An In atom (with a share of the trapped electrons; neighbours O at 2.22, 2.28, 2.34, 2.40 and 2.43 Å; nearest metal In at 3.03 Å; 2.95 Å from the defect) at interstitial H (charge -1; as a hydroxyl; nearest metals In at 2.6 Å, In at 2.7 Å, In at 2.9 Å, Ga at 3.1 Å and In at 3.3 Å) in reduced-density amorphous InGaZnO4 (ρ = 5.53 g cm⁻³) was studied in LAK on r2SCAN geometries (remark: such values missed their lab check, which had only other elements; a learned potential made the glass; metals trap two of the electrons, and in HSE06 such forms are almost never as stable as charge +1), where its quadrupole coupling C_Q of ¹¹⁵In equals -280 MHz and its field-gradient asymmetry η equals 0.36.